Q: What does DFT-PBE give for tetragonal Ag9InSnSb (No. 99) (uniaxial ε_[110] = +2.4%, ε_⊥ = 0)?
A: The mean distance to the closest neighbouring atom is 2.996 angstrom, the shortest bond length from Ag to its first coordination sphere is 2.996 angstrom and the distance from Ag to its farthest first-shell neighbor is 3.091 angstrom.

Task: estimate the rVV10 result for monoclinic iron phosphorus trisulfide (FePS3) (No. 12) (+2.25% biaxial strain in (001), no Poisson relaxation).
Answer: mean distance to the closest neighbouring atom 2.170 angstrom, shortest bond length from Fe to its first coordination sphere 2.553 angstrom and distance from Fe to its farthest first-shell neighbor 2.582 angstrom

Task: estimate the DFT-PBEsol result for monoclinic W2Mo5 (No. 12) (uniaxial ε_[001] = -1.5%, ε_⊥ = 0).
Answer: mean distance to the closest neighbouring atom 2.684 angstrom, shortest bond length from Mo to its first coordination sphere 2.683 angstrom and distance from Mo to its farthest first-shell neighbor 2.723 angstrom

Task: estimate the DFT-PBE result for tetragonal HfTi2N3 (No. 139) (+2.25% biaxial strain in (001), no Poisson relaxation).
Answer: mean distance to the closest neighbouring atom 2.116 angstrom, shortest bond length from Hf to its first coordination sphere 2.207 angstrom and distance from Hf to its farthest first-shell neighbor 2.235 angstrom

Task: estimate the PBE+D3(BJ) result for Sb8Te9 (R-3m) (on the lattice of Bi8Te9).
Answer: mean distance to the closest neighbouring atom 3.062 angstrom and avg. 1NN shell distance (Sb site) 3.101 angstrom

Task: estimate the DFT-PBE result for rhombohedral ordered In0.5Ga0.5P0.25Sb0.75 (No. 160) (at the lattice parameters of In2Ga2AsSb3).
Answer: mean distance to the closest neighbouring atom 2.671 angstrom and mean P-site bond distance (CN = 4) 2.591 angstrom

In experiments on TiZn2 (P63/mmc), a = 5.064, c = 8.21 Å (MgZn2 type (C14), X-ray diffraction).
Q: What does DFT-PBE give for hexagonal TiZn2 (No. 194)?
A: The mean distance to the closest neighbouring atom is 2.635 angstrom, the cell length a is 5.081 angstrom, the lattice parameter c is 8.162 angstrom and the mean Zn-site bond distance (CN = 6) is 2.540 angstrom.

Q: What does DFT-PBE give for orthorhombic VRe2Sn (No. 40) (at the lattice parameters of VMn2Sn)?
A: The mean distance to the closest neighbouring atom is 2.585 angstrom and the avg. 1NN shell distance (Re site) is 2.719 angstrom.

Task: estimate the DFT-PBE result for SrTiO3 (P4mm) (on the lattice of BaTiO3).
Answer: mean distance to the closest neighbouring atom 2.054 angstrom and mean Sr-site bond distance (CN = 12) 2.894 angstrom

Task: estimate the DFT-PBEsol result for a 2D sheet of ordered Mo0.5W0.5S2 (biaxial strain ε_∥ = +6%).
Answer: mean distance to the closest neighbouring atom 2.435 angstrom, thickness between the outermost atoms 3.006 angstrom, shortest bond length from S to its first coordination sphere 2.429 angstrom and distance from S to its farthest first-shell neighbor 2.452 angstrom

Q: What does DFT-PBEsol give for a sheet of Pb2SSe (+1.5% biaxial strain in its plane)?
A: The mean distance to the closest neighbouring atom is 2.717 angstrom, the thickness between the outermost atoms is 2.768 angstrom, the shortest bond length from Pb to its first coordination sphere is 2.661 angstrom and the distance from Pb to its farthest first-shell neighbor is 3.199 angstrom.

Q: What does DFT-PBEsol give for tetragonal MnCo4Ni3 (No. 115) (+3% biaxial strain in (100), no Poisson relaxation)?
A: The mean distance to the closest neighbouring atom is 2.460 angstrom, the shortest bond length from Mn to its first coordination sphere is 2.516 angstrom and the distance from Mn to its farthest first-shell neighbor is 2.603 angstrom.

Task: estimate the PBE+D3(BJ) result for tetragonal CdSnO2 (No. 99) (at the lattice parameters of MgSnO2).
Answer: mean distance to the closest neighbouring atom 2.194 angstrom and mean Cd-site bond distance (CN = 4) 2.239 angstrom

Q: What does DFT-PBEsol give for hexagonal Zr2VC (No. 194) (at the lattice parameters of Zr2AlC)?
A: The mean distance to the closest neighbouring atom is 2.484 angstrom and the mean V-site bond distance (CN = 12) is 3.139 angstrom.

Q: What does rVV10 give for orthorhombic ScB3N4 (No. 38) (at the lattice parameters of AlB3N4)?
A: The mean distance to the closest neighbouring atom is 1.515 angstrom and the mean Sc-site bond distance (CN = 3) is 1.753 angstrom.

Task: estimate the DFT-PBEsol result for a 2D sheet of ordered Zr0.5Ti0.5Se2.
Answer: mean distance to the closest neighbouring atom 2.575 angstrom, thickness between the outermost atoms 3.184 angstrom, cell length a 3.605 angstrom, cell length b 6.248 angstrom and mean Zr-site bond distance (CN = 6) 2.653 angstrom

Task: estimate the DFT-PBEsol result for a sheet of SnS.
Answer: mean distance to the closest neighbouring atom 2.557 angstrom, thickness between the outermost atoms 2.833 angstrom, cell length a 4.042 angstrom and mean Sn-site bond distance (CN = 3) 2.704 angstrom

Q: What does DFT-PBE give for monoclinic cadmium metastannate (CdSnO3) (No. 8) (+2% biaxial strain in (100), no Poisson relaxation)?
A: The mean distance to the closest neighbouring atom is 2.141 angstrom, the shortest bond length from Cd to its first coordination sphere is 2.272 angstrom and the distance from Cd to its farthest first-shell neighbor is 2.341 angstrom.

Q: What does rVV10 give for tetragonal NiGeSe2 (No. 99) (at the lattice parameters of PbGeSe2)?
A: The mean distance to the closest neighbouring atom is 2.646 angstrom and the mean Ni-site bond distance (CN = 4) is 2.587 angstrom.

Q: What does DFT-PBE give for monoclinic VNb2TaO8 (No. 10) (uniaxial ε_[100] = +2%, ε_⊥ = 0)?
A: The mean distance to the closest neighbouring atom is 1.985 angstrom, the shortest bond length from V to its first coordination sphere is 2.032 angstrom and the distance from V to its farthest first-shell neighbor is 2.036 angstrom.

Task: estimate the DFT-PBEsol result for GaAlN2 (Pmc21) (-3% uniaxial strain along [010], other dimensions held).
Answer: mean distance to the closest neighbouring atom 1.882 angstrom, shortest bond length from Ga to its first coordination sphere 1.922 angstrom and distance from Ga to its farthest first-shell neighbor 1.946 angstrom

Q: What does DFT-PBE give for Al3NO3 (R-3m) (on the lattice of Ga3NO3)?
A: The mean distance to the closest neighbouring atom is 1.950 angstrom and the avg. 1NN shell distance (Al site) is 2.018 angstrom.

Task: estimate the DFT-PBE result for Cr2F5 (C2/c) (-2.25% uniaxial strain along [010], other dimensions held).
Answer: mean distance to the closest neighbouring atom 1.932 angstrom, shortest bond length from Cr to its first coordination sphere 1.908 angstrom and distance from Cr to its farthest first-shell neighbor 1.987 angstrom

Task: estimate the DFT-PBE result for trigonal TaSiC2 (No. 156) (+4.5% biaxial strain in (0001), no Poisson relaxation).
Answer: mean distance to the closest neighbouring atom 2.021 angstrom, shortest bond length from Ta to its first coordination sphere 2.106 angstrom and distance from Ta to its farthest first-shell neighbor 2.196 angstrom

Q: What does PBE+D3(BJ) give for Al2NP (R3m) (+2% biaxial strain in the (0001) plane, other dimensions held)?
A: The mean distance to the closest neighbouring atom is 2.043 angstrom, the shortest bond length from Al to its first coordination sphere is 1.907 angstrom and the distance from Al to its farthest first-shell neighbor is 2.093 angstrom.

Task: estimate the DFT-PBEsol result for HfTi3Se5O3 (Pmm2) (on the lattice of HfTa3Se5O3).
Answer: mean distance to the closest neighbouring atom 2.165 angstrom and avg. 1NN shell distance (Ti site) 1.890 angstrom

Q: What does DFT-PBE give for Sn3Si4Ge7 (R3m) (+1.6% biaxial strain in the (0001) plane, other dimensions held)?
A: The mean distance to the closest neighbouring atom is 2.514 angstrom, the shortest bond length from Si to its first coordination sphere is 2.427 angstrom and the distance from Si to its farthest first-shell neighbor is 2.539 angstrom.

Q: What does DFT-PBE give for B2 ruthenium monosilicide (at the lattice parameters of RuAl)?
A: The mean distance to the closest neighbouring atom is 2.601 angstrom and the mean Si-site bond distance (CN = 8) is 2.601 angstrom.

Q: What does DFT-PBEsol give for tetragonal FeCoGa2 (No. 123) (at the lattice parameters of FePtGa2)?
A: The mean distance to the closest neighbouring atom is 2.562 angstrom and the mean Co-site bond distance (CN = 14) is 2.732 angstrom.

Task: estimate the DFT-PBEsol result for Au2CuIn3Sn6 (P3m1) (+1.6% biaxial strain in the (0001) plane, other dimensions held).
Answer: mean distance to the closest neighbouring atom 2.841 angstrom, shortest bond length from In to its first coordination sphere 2.702 angstrom and distance from In to its farthest first-shell neighbor 3.346 angstrom

Task: estimate the DFT-PBE result for monoclinic NbVW2 (No. 10) (uniaxial ε_[010] = +2.4%, ε_⊥ = 0).
Answer: mean distance to the closest neighbouring atom 2.726 angstrom, shortest bond length from W to its first coordination sphere 2.706 angstrom and distance from W to its farthest first-shell neighbor 3.215 angstrom

Q: What does PBE+D3(BJ) give for trigonal ordered NbSe1.5Te0.5 (No. 156) (+2% biaxial strain in (0001), no Poisson relaxation)?
A: The mean distance to the closest neighbouring atom is 2.641 angstrom, the shortest bond length from Nb to its first coordination sphere is 2.595 angstrom and the distance from Nb to its farthest first-shell neighbor is 2.802 angstrom.